First-principles data

Q: What does r2SCAN+U+rVV10 give for FePdBr6 (C2/m)?
A: The hole DOS mass m_dh is 1.7 m₀, the 300 K effective density of valence-band states N_V is 5.7e+19 cm⁻³ and the valence-band separation E_v1 − E_v2 within the VBM spin channel is 0.06 eV.

Q: What does r2SCAN+rVV10 give for β-thallium tellurite?
A: The hole DOS mass m_dh is 5.6 m₀, the 300 K effective density of valence-band states N_V is 3.3e+20 cm⁻³ and the energy separation ΔE to the next valence band is 0.00 eV.